Calculated properties

Q: What does GGA-PBEsol give for Hf on Ga's site in zinc-blende GaSb (F-43m) (charge +1)?
A: The Hf–Sb interatomic distance (4 closest Sb neighbours) is 2.77 angstrom.